DFT results

hybrid DFT (HSE06) run on InGa₃Al₃As₇ (R3m, No. 160), -0.75% biaxial strain in the (0001) plane finished: strain perpendicular to the (0001) plane = 0.360 %
hybrid DFT (HSE06) run on high-temperature hexagonal BaAl₂O₄, +2.4% biaxial strain in the (0001) plane finished: strain perpendicular to the (0001) plane = -0.964 %
DFT (r2SCAN) run on InSc₂Al₄N₇ (R3m, No. 160), +2% biaxial strain in the (0001) plane finished: strain perpendicular to the (0001) plane = -0.962 %
DFT (PBEsol) run on GdOH (R-3m), +3% biaxial strain in the (0001) plane finished: strain perpendicular to the (0001) plane = -2.050 %
DFT (r2SCAN) run on NiSbSn (R-3m), -0.5% biaxial strain in the (0001) plane finished: strain perpendicular to the (0001) plane = 0.950 %
hybrid DFT (HSE06) run on BaMg₂P₂O₈ (P3̄, No. 147), -3% biaxial strain in the (0001) plane finished: strain perpendicular to the (0001) plane = 3.105 %
hybrid DFT (HSE06) run on Sc₆WO₁₂ (R3̄, No. 148), +2.4% biaxial strain in the (0001) plane finished: strain perpendicular to the (0001) plane = -1.621 %
r²SCAN+D3(BJ) run on WTa₂S₄Se₂ (P6̄m2, No. 187), -1.5% biaxial strain in the (0001) plane finished: strain perpendicular to the (0001) plane = 0.408 %
hybrid DFT (HSE06) run on InGaS₃ (P6₁, No. 169), -1% biaxial strain in the (0001) plane finished: strain perpendicular to the (0001) plane = 0.381 %
DFT (r2SCAN) run on CsCoCl₃ (P6₃/mmc, No. 194), +2.25% biaxial strain in the (0001) plane finished: strain perpendicular to the (0001) plane = -0.950 %
r²SCAN+D3(BJ) run on Ga₇AlTe₃Se₅ (P3m1, No. 156), +1.5% biaxial strain in the (0001) plane finished: strain perpendicular to the (0001) plane = -0.821 %
DFT (r2SCAN) run on hexagonal Ti₃Sn, +2% biaxial strain in the (0001) plane finished: strain perpendicular to the (0001) plane = -1.260 %